thallium platinum sulfide (TlPt2S3) [P-3m1, trigonal] by HSE06 → calculated E_gap 1.58 eV
intermetallic Ti2Pd3Cu [P4mm, tetragonal] by r2SCAN → ratio of absorption cross-section to particle volume for a small sphere suspended in water at wavelengths of 400 to 700 nm 8.7 μm²/μm³, ratio of absorption cross-section to particle volume for a small sphere suspended in water at wavelengths of 700 to 1350 nm 5.4 μm²/μm³
intermetallic Ag7Al2 [P-3m1, trigonal] by r2SCAN → reflectivity at 450 nm 43 %, reflectivity at 550 nm 82 %, reflectivity at 633 nm 94 %, reflectivity at 650 nm 94 %
BaMg4Sn2 [P42/mnm] by r2SCAN → interband imaginary permittivity ε″ at 3 eV 14, interband imaginary permittivity ε″ at 5 eV 4.3
intermetallic FeIr3 [P4/mmm, tetragonal] by r2SCAN → calculated E_gap 0.00 eV
Nb4W3Rh [Pmmm] by r2SCAN → reflectivity at 450 nm 55 %, reflectivity at 550 nm 64 %, reflectivity at 633 nm 68 %, reflectivity at 650 nm 69 %
NiAuZn [Cm] by r2SCAN → reflectivity at 450 nm 56 %, reflectivity at 550 nm 54 %, reflectivity at 633 nm 58 %, reflectivity at 650 nm 58 %
yttrium iridium copper carbide (Y2IrCuC) [P4/mmm, tetragonal] by r2SCAN → calculated E_gap 0.00 eV
K2Ag2GeS4 [Fddd, orthorhombic] by HSE06 → calculated E_gap 2.80 eV
francium holmium silver fluoride (Fr2HoAgF6) [Fm-3m, cubic] by r2SCAN → DOS effective mass m_d* of the conduction band 0.46 m0, N_c at room temperature 7.7e+18 cm^-3, spacing of the two lowest CBs 2.80 eV, valence-band hole effective mass 3.9 m0, hole DOS mass m_dh 20 m0, N_V (300 K) 2.3e+21 cm^-3
Ac2Ge2O7 [P1, triclinic] by r2SCAN → mean atoms-in-molecules (AIM) charge on Ac 2.37 e, mean atoms-in-molecules (AIM) charge on Ge 2.43 e, mean atoms-in-molecules (AIM) charge on O -1.37 e
intermetallic La3Rh2Al9 [Immm, orthorhombic] by r2SCAN → calculated E_gap 0.00 eV
barium gallium tin hydride (BaGaSnH) [P3m1, trigonal] by r2SCAN → mean Bader basin volume V_Bader of Ba 28.2 Å^3, mean Bader basin volume V_Bader of Ga 21.6 Å^3, mean Bader basin volume V_Bader of Sn 37.8 Å^3, mean Bader basin volume V_Bader of H 9.5 Å^3
SnSb4Se7 [P21/m] by r2SCAN+rVV10 shifted to the HSE06 gap → refractive index at 589 nm approximately along c* 4.05, refractive index for 589 nm light polarised at an angle of 4° to the a-axis 5.34, refractive index along the b axis at 589 nm 6.08
copper technetium oxide (CuTcO4) [Cmcm, orthorhombic] by r2SCAN → NN Tc–O separation 1.73 angstrom, NN Cu–O separation 1.94 angstrom
intermetallic NbRh4Ga3 [Pmma, orthorhombic] by r2SCAN → mean ε2 over 800–2500 nm (interband only, no Drude term) 36